Compound & Symmetry & Case & Functional & Remark & Energy relative to the FM-initialized state [meV per Cr atom] \\
\hline
tetragonal CrPd$_8$ & I4/mmm & alternating spin-up and spin-down (101) planes & PBEsol & doubtful & -47.70 \\
tetragonal SrCrF$_4$ & I4/mcm & alternating spin-up and spin-down (101) planes & PBEsol+U & doubtful: it includes the strain energy of another functional's geometry & 0.04 \\